According to PBE, the (101) surface of theta-Al2Cu [I4/mcm] (9.5 Å film) has an avg. NN distance r_NN of 2.521 Å, a film thickness t from the outermost nuclear positions of 8.235 Å and a minimum atomic pair distance r_min of 2.462 Å.
At the PBEsol level, BeGeAs2 (11-20) [No. 156] (7.6 Å thick) shows an avg. NN distance r_NN of 2.262 Å, a film thickness t from the outermost nuclear positions of 6.057 Å and a minimum atomic pair distance r_min of 2.176 Å.
At the PBE level, the (110) surface of cubic BAs [F-43m] (11.9 Å film) shows an avg. NN distance r_NN of 2.057 Å, a film thickness t from the outermost nuclear positions of 10.57 Å and a minimum atomic pair distance r_min of 2.013 Å.
At the PBE+D3(BJ) level, a two-dimensional structure of GaSe [No. 187] (1-layer-thick film) shows an avg. NN distance r_NN of 2.469 Å, a z_max − z_min of the atomic positions of 4.835 Å and an a-axis lattice constant of 3.776 Å.
At the PBEsol level, CuSbS2 (100) [No. 62] (15.0 Å thick) shows an avg. NN distance r_NN of 2.329 Å, a film thickness t from the outermost nuclear positions of 13.80 Å and a minimum atomic pair distance r_min of 2.175 Å.
At the PBE+D3(BJ) level, a two-dimensional structure of hexagonal GaTe [No. 194] (layer count 2) shows an avg. NN distance r_NN of 2.562 Å, a z_max − z_min of the atomic positions of 13.38 Å and an average spacing between adjacent layers of 8.371 Å.
According to PBE, the (010) surface of TiPdSi2 [P21/m] (5.3 Å film) has an avg. NN distance r_NN of 2.444 Å, a film thickness t from the outermost nuclear positions of 4.105 Å and a minimum atomic pair distance r_min of 2.359 Å.
According to PBEsol, CoMnN2 (11-20) [No. 160] (4.5 Å thick) (remark: doubtful) has an avg. NN distance r_NN of 1.751 Å, a film thickness t from the outermost nuclear positions of 3.217 Å and a minimum atomic pair distance r_min of 1.681 Å.
At the PBEsol level, WGeSi (100) [No. 63] (9.2 Å thick) shows an avg. NN distance r_NN of 2.540 Å, a film thickness t from the outermost nuclear positions of 7.363 Å and a minimum atomic pair distance r_min of 2.513 Å.
At the PBEsol level, CaGa (100) [No. 63] (5.9 Å thick) shows an avg. NN distance r_NN of 2.840 Å, a film thickness t from the outermost nuclear positions of 3.941 Å and a minimum atomic pair distance r_min of 2.590 Å.
According to PBEsol, TiO2 (10-11) [No. 152] (3.9 Å thick) has an avg. NN distance r_NN of 1.866 Å, a film thickness t from the outermost nuclear positions of 2.003 Å and a minimum atomic pair distance r_min of 1.863 Å.
At the PBEsol level, Ni2CuAl (110) [No. 25] (6.2 Å thick) shows an avg. NN distance r_NN of 2.438 Å, a film thickness t from the outermost nuclear positions of 4.529 Å and a minimum atomic pair distance r_min of 2.403 Å.